In2O3 in the amorphous phase, O atom (bonded to 3 In; 3.36 Å from the defect) at an O vacancy holding one H (charge +1; as H on metal; the missing O was bonded to 3 In; nearest metals In at 2.2 Å, In at 2.2 Å, In at 2.3 Å, In at 3.8 Å and In at 3.8 Å)
functional: LAK on r²SCAN geometries
remark: such values missed their lab check; a learned potential made the glass
C_Q(¹⁷O): 4.69 MHz

individual W adatom on a one-atom-thick Pd overlayer lattice-matched to its W(110) substrate
functional: transition-state theory on RPBE with r²SCAN+rVV10's prefactor
remark: not checked against measurements; the added element's arrangement is assumed; the prefactor is assumed, and may be tenfold off
exchange rate per path with a surface atom at 25 °C: 7.9e+06 s⁻¹
exchange rate per path with a surface atom at 100 °C: 1.2e+08 s⁻¹
exchange rate per path with a surface atom at 250 °C: 2.6e+09 s⁻¹
exchange rate per path with a surface atom at 400 °C: 1.4e+10 s⁻¹

freestanding ZrO2 membrane with (001) faces and 6 cation layers, derived from the centrosymmetric Pbcn polymorph, orientation given in the axes of a 5.0 × 5.6 × 5.2 Å cell, both faces clean
functional: PBEsol on r²SCAN+rVV10 geometries
remark: not checked against measurements; the Pbcn crystal isn't quite a minimum; the film left that phase as it relaxed, and what it became depends on the search
surface excess energy per unit area relative to the parent crystal, averaged over both sides: 1.339 J/m^2
ΔE_tot w.r.t. the bulk P21/c phase: 552.7 meV per cation
magnitude of the vacuum potential step across the slab: 0.00 eV

gas-phase dissociative ionization e⁻ + LaCl3(NCMe) → LaCl2(NCMe) + Cl⁺ + 2 e⁻, NCMe: acetonitrile
functional: PBE0-D3(BJ)//ωB97X-D3(BJ)
remark: not checked against measurements
thermochemical threshold Eth(0 K): 17.88 eV